Simulation summary

Formula, Space group, Case, Theory, Remark, Result
CsNaHgS2, I-4m2, -, WC, -, Debye temperature (elastic) 173.5 K
tetragonal In-Bi compound InBi, #129, (001) plane strained biaxially by +0.8%, r2SCAN, doubtful: it relaxed to a cell whose proportions differ from the given one's by over 8%; without LO-TO splitting, maximum zone-center phonon frequency (no LO-TO splitting) 134 1/cm
rhombohedral strontium gold phosphide Sr2AuP, #160, -, r2SCAN, -, mean atomic volume 32 Å^3/atom
Ga3AlP4, Cm, -, GFN1-xTB (tight binding), without LO-TO splitting, maximum zone-center phonon frequency (no LO-TO splitting) 392 1/cm
orthorhombic Ru-Co-Al compound RuCoAl, #63, (001) plane strained biaxially by +1.6%, PBEsol, -, average DOS within approximately ±0.2 eV of the Fermi level 0.904 states/eV per atom; electron spin polarization in an energy window around EF -19.18 %; maximum local spin moment 1.613 μ_B; strain energy Es 7.734 meV atom⁻¹; avg. in-plane stress (+ = tension) 5.966 GPa
Al4P2AsSb, P-4m2, -, PET-OMat-S (machine-learned potential), -, formation energy per atom -0.4 eV per atom
trigonal indium aluminum phosphide InAl5P6, #156, -, MGGAC, -, mh* (harmonic average over directions) 0.459 m0
orthorhombic barium strontium zinc germanide BaSrZnGe, #38, -, PBEsol, doubtful, λep 0.576; electron MFP at room temperature 2.592 nm
D022 VAl3, -, -, TM, -, average DOS within approximately ±0.2 eV of the Fermi level 0.234 states/eV per atom; mean Fermi velocity ⟨vF⟩ 1.998 10⁵ m/s
tetragonal ordered Hf0.5Zr0.5Au, #99, -, vdW-DF3-opt2, -, mean atomic volume 19 Å^3/atom
trigonal ordered Mg0.5Zn0.5S0.75Te0.25, #156, -, PET-OMAD-S (machine-learned potential), -, mean atomic volume 23 Å^3/atom
monoclinic potassium lanthanum niobium oxide KLa2NbO6, #12, (010) plane strained biaxially by +1.5%, PBEsol, -, strain energy Es 4.159 meV atom⁻¹; avg. in-plane stress (+ = tension) 2.774 GPa
trigonal ordered In0.5Al1.5NP, #156, -, LDA, doubtful: it includes the strain energy of another functional's geometry, formation energy per atom -0.6 eV per atom
orthorhombic tungsten molybdenum silicide W2MoSi, #40, with the lattice vectors of V2MoSi, HSE06, -, average DOS within approximately ±0.2 eV of the Fermi level 0.276 states/eV per atom
21R-SiC, -, under uniaxial strain of +2.4% in the [1-100] direction, PET-OMAD-S+D3(BJ) (machine-learned potential), -, "strain energy Es 8.033 meV atom⁻¹; σ (uniaxial, tension positive) 10.47 GPa"
tetragonal beryllium copper chloride BeCu2Cl4, #121, -, r2SCAN, -, lowest ω_opt(Γ) (< 0 if imaginary) 59.33 1/cm; ⟨ε∞⟩ 3.478; directionally averaged long-wavelength refractive index 1.865; extraordinary minus ordinary refractive index -0.016
Nb5Zn, Cmmm, -, MACE-MPA-0 (machine-learned potential), -, lowest ω_opt(Γ) (< 0 if imaginary) 80.64 1/cm
rhombohedral ordered MgHf0.5Ti0.5O3, #146, under uniaxial strain of +1.5% in the [0001] direction, PBEsol, -, total (electronic + ionic) dielectric constant 22
LuH2I, R-3m, -, DD-r²SCANH, -, calculated band gap 2.8 eV
orthorhombic Re-Ga compound Re5Ga, #65, (100) plane strained biaxially by -3%, r2SCAN, -, lowest ω_opt(Γ) (< 0 if imaginary) 92.92 1/cm
rhombohedral ordered Sn0.2Si0.3Ge0.5, #160, -, PET-OMAD-S (machine-learned potential), -, formation energy per atom 0.1 eV per atom
tetragonal Rh-Pd-Zn compound Rh2PdZn3, #123, -, MACE-MPA-0 (machine-learned potential), -, mean atomic volume 14 Å^3/atom
In4Bi, P-3m1, +0.8% uniaxial strain along [1-100], PBEsol, -, "average DOS within approximately ±0.2 eV of the Fermi level 0.431 states/eV per atom; strain energy Es 0.160 meV atom⁻¹; σ (uniaxial, tension positive) 0.259 GPa"
hexagonal hafnium sulfide HfS, #194, with the lattice vectors of TiS, OFR2, -, average DOS within approximately ±0.2 eV of the Fermi level 0.372 states/eV per atom; mean Fermi velocity ⟨vF⟩ 4.644 10⁵ m/s